1. amorphous Al₂O₃ with 7.2 F atoms/nm², C atom (bonded to 3 F and C; one of 2 alike) of intact adsorbed hexafluoroacetylacetone (enol), 0.90 nm⁻² coverage: HSE06 ΔSCF on r2SCAN+rVV10 geometries (remark: its lab check passed, but had no case like this; one small patch, and a learned potential made the glass; the surface is metastable, as it has a lower form) core-level C 1s binding energy (from the vacuum level of the adsorbate-free surface, calibrated to one measured line) 299.33 eV